Calculated properties

When Ir(001) on HfO2(101) (tetragonal zirconia structure) is calculated with r²SCAN+rVV10 with HSE06 band edges, the φ_Bn is 3.13 eV.
When the La0.8Zr0.2O1.6/1L-MoTe2 interface is calculated with r²SCAN with hybrid band edges (remark: a learned potential made the glass; this method failed its lab check), the CBO (insulator relative to the semiconductor) is 3.114 eV and the VBO (hole barrier) is 0.988 eV.
We ran r²SCAN with HSE06 band edges on a PtSn2 contact on Si (100) (remark: this method failed its lab check) and found that its φ_Bn is 0.64 eV and its φ_Bp is 0.47 eV.
When the Cu (001)–CaMoO4 (001) interface is calculated with r²SCAN+rVV10 with HSE06 band edges, the φ_Bn is 0.55 eV.
We ran r²SCAN+rVV10 with HSE06 band edges on a film of cubic TaN (100) on monoclinic HgCdO2 (010) (remark: this method failed a lab check: a barrier's change between two metals on one substrate) and found that its φ_Bn is -0.07 eV and its φ_Bp is 1.92 eV.
We ran r²SCAN with HSE06 band edges on a LaPd5 contact on InGaP2 (001) (remark: this method failed its lab check) and found that its φ_Bn is 0.90 eV and its φ_Bp is 0.84 eV.
When a film of cubic Pd13Te3 (100) on tetragonal NaMgAs (001) is calculated with r²SCAN+rVV10 with HSE06 band edges (remark: this method failed a lab check: a barrier's change between two metals on one substrate), the φ_Bn is 0.81 eV and the φ_Bp is 0.95 eV.
When an α-FeSi2 contact on AlN (10-10) is calculated with r²SCAN with HSE06 band edges (remark: this method failed its lab check), the φ_Bn is 2.21 eV and the φ_Bp is 3.40 eV.
We ran r²SCAN+rVV10 with HSE06 band edges on a film of orthorhombic Ti2Se (010) on tetragonal ZrSiO4 (100) (remark: this method failed a lab check: a barrier's change between two metals on one substrate) and found that its φ_Bn is 0.79 eV and its φ_Bp is 5.70 eV.
When a Zn contact on Cd2SeTe (110) is calculated with r²SCAN with HSE06 band edges (remark: this method failed a lab check: a barrier's change between two contacts on one III–V crystal; this method failed a lab check: a barrier's change between two nitrides or other such compounds on Si or Ge), the φ_Bn is 0.08 eV and the φ_Bp is 1.02 eV.
We ran r²SCAN+rVV10 with HSE06 band edges on the 1L-MoSSe (Se side down)/Ti (0001) interface (remark: this method failed a lab check: a barrier's change between two contacts, against spectra) and found that its φ_Bn is 0.89 eV and its φ_Bp is 1.057 eV.
When I4/m Ti5Te4(110) on P-3m1 CaCd2Sb2(10-11) is calculated with r²SCAN+rVV10 with HSE06 band edges (remark: this method failed a lab check: a barrier's change between two metals on one substrate), the φ_Bn is 0.50 eV and the φ_Bp is 0.07 eV.
We ran r²SCAN+rVV10 with HSE06 band edges on a film of tetragonal TaRu (101) on cubic Ge (100) (remark: this method failed a lab check: a barrier's change between two metals on one substrate) and found that its φ_Bn is 0.54 eV and its φ_Bp is 0.13 eV.
We ran r²SCAN with HSE06 band edges on a ScGe contact on Ge (110) and found that its φ_Bn is 0.60 eV and its φ_Bp is 0.06 eV.
When RuGa on ZnSe(110) is calculated with r²SCAN with HSE06 band edges (remark: this method failed its lab check), the φ_Bn is 1.04 eV and the φ_Bp is 1.25 eV.
We ran r²SCAN+rVV10 with HSE06 band edges on a film of tetragonal CoPt (001) on TiO2 (112) [I41/amd] (remark: this method failed a lab check: a barrier's change between two metals on one substrate) and found that its φ_Bn is 0.36 eV and its φ_Bp is 3.23 eV.
When a film of tetragonal Pt2Si (100) on monoclinic Nb2O5 (001) is calculated with r²SCAN+rVV10 with HSE06 band edges (remark: this method failed a lab check: a barrier's change between two metals on one substrate), the φ_Bn is 0.32 eV and the φ_Bp is 3.79 eV.
We ran r²SCAN with HSE06 band edges on an Au3Cu contact on AlGaAs2 (001) (remark: this method failed its lab check) and found that its φ_Bn is 1.08 eV and its φ_Bp is 0.65 eV.
When a film of tetragonal WSi2 (110) on monoclinic PbTi3O7 (001) is calculated with r²SCAN+rVV10 with HSE06 band edges (remark: this method failed a lab check: a barrier's change between two metals on one substrate), the φ_Bn is 0.97 eV and the φ_Bp is 2.31 eV.
We ran r²SCAN+rVV10 with HSE06 band edges on the Ga (010)–ThO2 (111) interface and found that its φ_Bn is 2.92 eV.
When a La3Se4 contact on 3C-SiC (100) is calculated with r²SCAN with HSE06 band edges (remark: this method failed its lab check), the φ_Bn is -0.08 eV and the φ_Bp is 2.30 eV.
When a film of hexagonal Os (10-10) on tetragonal Ba3TiS5 (001) is calculated with r²SCAN+rVV10 with HSE06 band edges (remark: this method failed a lab check: a barrier's change between two metals on one substrate), the φ_Bn is 1.08 eV and the φ_Bp is 1.12 eV.
When a film of rhombohedral PtCoO2 (0001) on monoclinic Ta2O5 (100) is calculated with r²SCAN+rVV10 with HSE06 band edges (remark: this method failed a lab check: a barrier's change between two metals on one substrate), the φ_Bn is 2.03 eV and the φ_Bp is 2.66 eV.
We ran r²SCAN with HSE06 band edges on an YCu5 contact on AlN (0001) (remark: this method failed its lab check) and found that its φ_Bn is 2.82 eV and its φ_Bp is 2.79 eV.
We ran r²SCAN with HSE06 band edges on a WSi2 contact on Si (111), with interfacial Mo (remark: this method failed its lab check) and found that its φ_Bn is 0.57 eV and its φ_Bp is 0.55 eV.
When Fm-3m Co2MnSi(211) on C2/c Y2SiO5(11-1) is calculated with r²SCAN+rVV10 with HSE06 band edges (remark: this method failed a lab check: a barrier's change between two metals on one substrate), the φ_Bn is 2.47 eV and the φ_Bp is 4.09 eV.
We ran r²SCAN+rVV10 with HSE06 band edges on a film of monoclinic HfTe3 (001) on rhombohedral RbErO2 (0001) (remark: this method failed a lab check: a barrier's change between two metals on one substrate; 4f levels left out) and found that its φ_Bn is 4.36 eV and its φ_Bp is 0.73 eV.
When an AuAl2 contact on diamond (111) is calculated with r²SCAN with HSE06 band edges (remark: this method failed its lab check), the φ_Bn is 4.27 eV and the φ_Bp is 1.02 eV.
When a PtSn contact on GaN (10-10) is calculated with r²SCAN with HSE06 band edges (remark: this method failed its lab check), the φ_Bn is 1.31 eV and the φ_Bp is 1.85 eV.
We ran r²SCAN with HSE06 band edges on a Tm contact on Ga2AsP (001) (remark: this method failed a lab check: a barrier's change between two contacts on one III–V crystal; this method failed a lab check: a barrier's change between two nitrides or other such compounds on Si or Ge; 4f levels left out) and found that its φ_Bn is 0.48 eV and its φ_Bp is 1.33 eV.
We ran r²SCAN+rVV10 with HSE06 band edges on P63/mmc Ti2AlC(0001) on I-42d ZnSnP2(110) (remark: this method failed a lab check: a barrier's change between two metals on one substrate) and found that its φ_Bn is 0.72 eV and its φ_Bp is 1.00 eV.
When Bi_Si at the B-type NiSi2/Si(111) interface (1.95×10¹⁴/cm²) is calculated with HSE06 (remark: a nearly equal site gives another shift; an idealized interface; the same calculation in r2SCAN failed its lab check), the n-type Schottky barrier Φ_Bn is 0.46 eV and the hole barrier height is 0.69 eV.